C2* → 2 C* on the Ni/Si-terminated NiSi(111) surface by harmonic transition-state theory on rev-vdW-DF2 (remark: this method missed its lab check on barriers) => lg(k_fwd/s⁻¹) at 200 °C -7.2, lg(k_fwd/s⁻¹) at 300 °C -3.6, lg(k_fwd/s⁻¹) at 400 °C -1.1
cubic diamond (carbon), (Al_{C}–As_{C}) defect complex, in its lowest form at each charge by DD-r²SCAN => lowest eigenvalue of the elastic dipole tensor in charge state +2, with the Fermi level at the VBM (positive for lattice expansion) 20.4 eV, intermediate principal value of the elastic dipole tensor (positive = expansive) for charge state +2, Fermi level at the VBM 66.0 eV, P_max(q = +2, EF = E_VBM), largest eigenvalue of the elastic dipole tensor (positive = expansion) 66.0 eV
Si(111) slab whose topmost Si atoms each carry one H, reaction Si-H* + Si2Cl6 → Si-Si(SiCl3)Cl2* + HCl (ligand exchange on a hydrogen-ended surface; SiCl3 = trichlorosilyl), 1.15 nm² cell by transition-state theory on HSE06-D3(BJ)//r²SCAN+rVV10 with a ωB97M-V cluster correction (remark: not checked against measurements) => log10(kf/s⁻¹) at 300 °C starting from the adsorbed pre-reaction complex -10.4, log10(kf/s⁻¹) at 400 °C starting from the adsorbed pre-reaction complex -7.0
Σ3 (112) symmetric tilt grain boundary about the [1-10] axis in CsCl-type RuAl, with Mn substituting for Ru, 2.29 solute atoms per nm² by r²SCAN + Landauer transport (remark: this method missed its lab check on pure metals' clean boundaries; what a magnetic solute adds depends strongly on the functional; may not be converged) => ΔRA relative to the clean boundary 0.337 fΩ m², specific resistance (resistance × area) 0.992 fΩ m², mean electron reflection probability 57.6 %, G/A (Landauer) 0.5803 ×10¹⁵ S/m²
initially clean rutile SnO2(110) with 0.8 O atoms per nm² each replaced by 2 Cl atoms, reaction O(surface) + Cl2(g) → 2 Cl(surface) + 1/2 O2(g), 1.29 nm² cell by r²SCAN+rVV10 (remark: not checked against measurements; sensitive to the slab's thickness) => average reaction energy from zero to this coverage -1.76 eV
gas-phase cleavage of Mo(CO)2(NO)⁺ into Mo(CO)2 and NO with charge retention on NO by ωB97M-V//ωB97X-D3(BJ) (remark: not checked against measurements; a ground state's spin is unsure) => dissociation energy at 0 K 5.24 eV
dissociative electron capture by AgS to give Ag + S⁻ in the gas phase by CCSD(T)//ωB97X-D3(BJ) (remark: not checked against measurements) => thermodynamic energy threshold E_thr at 0 K 0.20 eV
two-atom system of uncharged C and Ba in free space, lowest electronic state found, head-on collision, by centre-of-mass energy by scalar-relativistic LDA (remark: not checked against measurements) => distance of closest approach at 1000 eV 0.4386 Å, distance of closest approach at 3000 eV 0.279 Å
α-cristobalite SiO2(101) with 4.9 Q3 silanols (single Si-OH) per nm², reaction O-MoCl4* + BH3 → O-MoHCl3* + BH2Cl (ligand swap with a co-reactant; following O-H* + MoCl5 → O-MoCl4* + HCl; the grafted Mo is bonded to one O of the surface), 1.63 nm² cell by RPBE//r²SCAN+rVV10 (remark: not checked against measurements) => E_ads of the unreacted molecule (negative = bound) -0.48 eV, E(separated products) − E(separated reactants) -0.26 eV, E_rxn with the gaseous product still adsorbed, relative to the separated reactants -0.07 eV, energy needed to release the adsorbed product into the gas phase -0.19 eV
gaseous AlI3 by PBE0-D3(BJ) => electric dipole moment 0.00 D, HOMO level -7.75 eV, theoretical HOMO/LUMO gap, ΔE(H-L) 5.80 eV, ZPVE 7.8 kJ mol⁻¹, standard-state entropy at 298 K 366 J/(mol K)
adsorption structure of HBr on bare, non-hydroxylated β-Ga2O3(010), coverage 0.73 per nm², reacted: split into Br (on Ga) and H (on O), 1 Br-H bond opened by ωB97M-V//r²SCAN+rVV10 (remark: not checked against measurements; the surface is metastable, as it has a lower form; other products may be lower) => reactive adsorption energy from the gas (negative if exothermic) -2.92 eV
pseudomorphic Ta film on the bare ZrN(100) surface by rev-vdW-DF2 (remark: the same calculation in r2SCAN+rVV10 missed its lab check on wetting) => ΔEf (ML 1) per atom vs. unstrained bulk metal, negative for wetting 1.37 eV, differential formation energy per atom of monolayer 2 (reference: unstrained bulk metal) -0.41 eV, differential formation energy per atom of monolayer 3 (reference: unstrained bulk metal) -0.29 eV, difference in surface energy between the 1 ML-covered and clean substrate, film atoms referenced to the bulk metal 2.10 J/m^2, adsorption energy per atom of the first monolayer, free-atom reference (positive = exothermic) 6.89 eV
reaction Ta(N(CH3)2)3N* + H* → Ta(N(CH3)2)2N* + HN(CH3)2* on N-terminated ε-TaN(10-11) by rev-vdW-DF2 (remark: a lower path, on which other bonds change too, may exist) => stretched Ta-N bond length in the TS geometry (bond breaking) 2.47 Å, transition-state N–H distance for the bond being formed 1.25 Å, magnitude of the imaginary frequency at the transition state in the rigid-slab approximation 866 cm^-1, net adsorbate charge at the transition state from Bader analysis -0.51 e, zero-point energy correction to the forward activation energy -0.03 eV
unsupported 10-cation-layer ZrO2 (-111) slab cleaved from the monoclinic P21/c phase, bare by LDA on r²SCAN+rVV10 geometries (remark: not checked against measurements) => surface energy per unit area (mean of both faces) 1.29 J/m^2, energy with respect to the bulk monoclinic (P21/c) phase 179.0 meV per cation, vacuum-level difference ΔE_vac between the two sides (absolute value) 0.00 eV
TiO2 (rutile), (111) film clamped to the lattice of RuO2, space group C2/m, the ideal rutile cell's axes a ≤ b by PBEsol on r²SCAN+rVV10 geometries (remark: not checked against measurements) => mean Z*aa(Ti) 6.22 e, mean Ti BEC along b 6.22 e, mean cc component of the Born effective charge tensor of Ti 7.44 e, mean Z*aa(O) -3.11 e, mean O BEC along b -3.11 e, mean cc component of the Born effective charge tensor of O -3.72 e
low-density a-InGaZnO4 model with ρ = 4.75 g·cm⁻³, Zn atom (bonded to 4 O at 1.92 to 2.07 Å), defect-free, quenched sample 4 by r²SCAN with semicore states (remark: such values missed their lab check; a learned potential made the glass) => ⁶⁷Zn NQCC (C_Q) 34.9 MHz